Computed values

HISS predicts that YFeB (P4/nmm) has an average DOS within approximately ±0.4 eV of the Fermi level of 0.403 states/eV per atom, a spin polarisation near the Fermi level of 6.51 % and a largest atomic spin magnetic moment of 2.416 μ_B.
vdW-DF-cx gives Hf4Nb2Al3C3 (C2/c) an average DOS within approximately ±0.4 eV of the Fermi level of 0.354 states/eV per atom.
optB88-vdW predicts that a neutral palladium-on-tellurium antisite (Pd_{Te}) (5-fold site) in LaPd6Te2 (Cm) (36 atoms per supercell) has an average DOS within approximately ±0.4 eV of the Fermi level of 0.539 states/eV per atom.
DFT (r2SCAN) gives a substitutional aluminum impurity at the tin site (Al_{Sn}) in Pd7Sn (Fm-3m) (1/4 substitution) an average DOS within approximately ±0.4 eV of the Fermi level of 1.091 states/eV per atom.
hybrid DFT (HSE06) predicts that a neutral phosphorus-on-copper antisite (P_{Cu}) in LiYbCu2P2 (P-3m1) (24 atoms per supercell) has an average DOS within approximately ±0.4 eV of the Fermi level of 0.279 states/eV per atom.
r2SCAN+rVV10 gives CaMgLa4S6 (P2/m) an average DOS within approximately ±0.4 eV of the Fermi level of 0.354 states/eV per atom.
hybrid DFT (HSE06) predicts that a substitutional aluminum impurity at the silicon site (Al_{Si}) (3-fold site) in Sc3Cu4Si4 (C2/m) (1/12 substitution) has an average DOS within approximately ±0.4 eV of the Fermi level of 0.224 states/eV per atom.
SOGGA predicts that Pt3Cu4 (R3) has an average DOS within approximately ±0.4 eV of the Fermi level of 0.723 states/eV per atom.
DFT-PBEsol predicts that a neutral Hf vacancy (site 2 of 3) in Hf6NbC7 (R-3m) (42-atom cell) has an average DOS within approximately ±0.4 eV of the Fermi level of 0.288 states/eV per atom.
DFT-PBEsol predicts that Zr2V3Cr (R-3m) has an average DOS within approximately ±0.4 eV of the Fermi level of 1.432 states/eV per atom.
DFT-PBEsol predicts that PtPd4Ag4 (I4/mmm) has an average DOS within approximately ±0.4 eV of the Fermi level of 0.684 states/eV per atom.
vdW-DF2 gives FeCoSi (Pnma) an average DOS within approximately ±0.4 eV of the Fermi level of 1.183 states/eV per atom, a spin polarisation near the Fermi level of -15.14 % and a largest atomic spin magnetic moment of 0.573 μ_B.
GAM predicts that WFe3Si2 (P4/mmm) has an average DOS within approximately ±0.4 eV of the Fermi level of 0.629 states/eV per atom.
DFT (LDA) predicts that a substitutional sulfur impurity at the nitrogen site (S_{N}) in FeCo2PdN (P2/m) (1/6 substitution) has an average DOS within approximately ±0.4 eV of the Fermi level of 1.084 states/eV per atom, a spin polarisation near the Fermi level of -47.02 %, a total spin magnetic moment of the cell of 33.39 μ_B and a largest atomic spin magnetic moment of 2.506 μ_B.
DFT (r2SCAN) predicts that a neutral tin-on-aluminum antisite (Sn_{Al}) (site 1 of 2) in Hf12Al3Sn (P4/mmm) (32 atoms per supercell) has an average DOS within approximately ±0.4 eV of the Fermi level of 0.831 states/eV per atom.
r2SCAN-L predicts that a substitutional tellurium impurity at the selenium site (Te_{Se}) (site 1 of 2) in Sc3SbSe2 (C2/c) (1/12 substitution) has an average DOS within approximately ±0.4 eV of the Fermi level of 0.595 states/eV per atom.
hybrid DFT (HSE06) gives a neutral palladium-site vacancy (V_{Pd}) in Zr2Nb2Pd (I4/mmm) (25 atoms per supercell) an average DOS within approximately ±0.4 eV of the Fermi level of 0.747 states/eV per atom.
DFT (r2SCAN) gives Zr2InC (R-3m) an average DOS within approximately ±0.4 eV of the Fermi level of 0.313 states/eV per atom.
DFT (r2SCAN) gives Ga substituting for Sn (next to 1 Ge and 3 Sn) in Sn5Ge2Si5 (Pm) (1 in 10) an average DOS within approximately ±0.4 eV of the Fermi level of 0.109 states/eV per atom.
DFT (r2SCAN) predicts that a neutral native rhodium interstitial (Rh_{i}) in La3Rh2Pt7 (C2/m) (36 atoms per supercell) has an average DOS within approximately ±0.4 eV of the Fermi level of 0.639 states/eV per atom.
HSE12s gives the neutral fluorine interstitial (F_{i}) in In2AlSb3 (Pmmn) (24 atoms per supercell) an average DOS within approximately ±0.4 eV of the Fermi level of 0.286 states/eV per atom.
hybrid DFT (HSE06) predicts that a substitutional tin impurity at the palladium site (Sn_{Pd}) in Pd2In3 (P-3m1) (25% Sn-doped) has an average DOS within approximately ±0.4 eV of the Fermi level of 0.377 states/eV per atom.
DFT (r2SCAN) predicts that a substitutional titanium impurity at the manganese site (Ti_{Mn}) in BaSrMn2O5 (P4/mmm) (1/8 substitution) (remark: not the ground state) has an average DOS within approximately ±0.4 eV of the Fermi level of 0.138 states/eV per atom, a spin polarisation near the Fermi level of 98.86 %, a total spin magnetic moment of the cell of 29 μ_B and a largest atomic spin magnetic moment of 3.660 μ_B.
PBEsol+SOC predicts that a neutral hafnium-on-antimony antisite (Hf_{Sb}) in half-Heusler HfRuSb (24 atoms per supercell) has an average DOS within approximately ±0.4 eV of the Fermi level of 0.841 states/eV per atom.
HISS predicts that a substitutional lanthanum impurity at the tungsten site (La_{W}) in WAl5 (P6322) (1/8 substitution) has an average DOS within approximately ±0.4 eV of the Fermi level of 0.203 states/eV per atom.
DFT-PBEsol gives a substitutional cadmium impurity at the germanium site (Cd_{Ge}) in MnGaGe (P4/nmm) (1/8 substitution) an average DOS within approximately ±0.4 eV of the Fermi level of 0.514 states/eV per atom, a spin polarisation near the Fermi level of -27.95 %, a total spin magnetic moment of the cell of 14.81 μ_B and a largest atomic spin magnetic moment of 1.952 μ_B.
vdW-DF2 predicts that a substitutional tin impurity at the gallium site (Sn_{Ga}) in L12 ScGa3 (1/24 substitution) (remark: doubtful) has an average DOS within approximately ±0.4 eV of the Fermi level of 0.353 states/eV per atom.
DFT (r2SCAN) predicts that MgCo4Sn6 (I-42m) has an average DOS within approximately ±0.4 eV of the Fermi level of 0.411 states/eV per atom.
SOGGA gives a substitutional lead impurity at the indium site (Pb_{In}) (9-fold site) in La5In3O (Fmmm) (1/12 substitution) an average DOS within approximately ±0.4 eV of the Fermi level of 1.070 states/eV per atom.
DFT-PBEsol predicts that a substitutional lead impurity at the tantalum site (Pb_{Ta}) (site 1 of 2) in HfTa2MoC3 (R3m) (1/8 substitution) has an average DOS within approximately ±0.4 eV of the Fermi level of 0.271 states/eV per atom.
DFT-PBEsol predicts that Ti3Si2 (P4/mbm) has an average DOS within approximately ±0.4 eV of the Fermi level of 0.784 states/eV per atom.
MS-PBEl gives Hf2ZrIr9 (P4/mmm) an average DOS within approximately ±0.4 eV of the Fermi level of 0.717 states/eV per atom.